DFT results

Task: estimate the r2SCAN shifted to the HSE06 gap result for Ca2(Cl2)(SO4)2 (No. 12).
Answer: zero-frequency electronic refractive index 1.60, ε∞ 2.56, refractive index n (λ = 589 nm) 1.62, zero-frequency electronic birefringence Δn(0) 0.122, birefringence at 589 nm 0.129 and Abbe value 62

Q: What does r2SCAN+U shifted to the HSE06 gap give for FeSb(P2O7)2 (No. 33)?
A: The zero-frequency electronic refractive index is 1.68, the ε∞ is 2.83, the refractive index n (λ = 589 nm) is 1.71, the zero-frequency electronic birefringence Δn(0) is 0.011, the birefringence at 589 nm is 0.013 and the Abbe value is 35.

Task: estimate the r2SCAN+U result for LiNiInF6 (No. 102).
Answer: average spin moment ms per Ni site including the moments it induces 2 μ_B

Task: estimate the HSE06 result for cubic CdMn7O12.
Answer: theoretical energy gap for one spin direction 4.30 eV